Computed values

Formula	Space group	Theory	Absorption of a small sphere in water (400 to 700 nm) [μm²/μm³]	Absorption of a small sphere in water (700 to 1350 nm) [μm²/μm³]
YRuRhGe2	I-4m2	r2SCAN meta-GGA	18	6.9